{"compound": "bare rutile TiO2(110)", "system": "Si atom (in C3H9Si; bonded to 3 C, and to O of the surface) of reacted SiMe3Cl (split into C3H9Si (on O) and Cl (on Ti)), coverage 0.87 per nm²", "method": "r²SCAN+rVV10", "remark": "other products may be lower", "minimum Si–C bond length [Å]": 1.86, "longest Si–C bond [Å]": 1.88, "Si(adsorbate)-O(surface) bond distance [Å]": 1.70, "height along the surface normal, measured from the adsorbate-free slab's topmost heavy atom [Å]": 1.7}